Computed values

Task: estimate the GGA-PBEsol result for a (010)-oriented surface of cesium lead zinc sulfide Cs2PbZn2S4 in C2/m, monoclinic (slab thickness = 4.0 Å).
Answer: surface energy per unit area 0.3 J/m2

Task: estimate the GGA-PBEsol result for the (001) surface of Ni2B in Pnma (12.5 Å film).
Answer: surface energy per unit area 2.5 J/m2

Task: estimate the SevenNet-0 (machine-learned potential) result for a (11-20)-oriented surface of barium silver fluoride BaAgF6 in R-3m, rhombohedral (slab thickness = 11.3 Å).
Answer: surface energy per unit area 0.1 J/m2

Task: estimate the HSE result for the (101) surface of NbV4Mn5 in P4/mmm (11.3 Å film) (remark: doubtful: it includes the strain energy of another functional's geometry).
Answer: surface energy per unit area 3.8 J/m2